First-principles data

CrMnV2O8 (chromium manganese vanadium oxide) [C2/m], under biaxial strain of -0.5% in the (001) plane
functional: DFT-LDA
volume per atom: 11 Å^3/atom